DFT results

Task: estimate the DFT-LDA result for Bi₂BrClO₂ in Imma, #74 (remark: doubtful: it includes the strain energy of another functional's geometry).
Answer: excess enthalpy over a mechanical mixture of P4/nmm BiOBr and P4/nmm BiOCl 5.272 meV/atom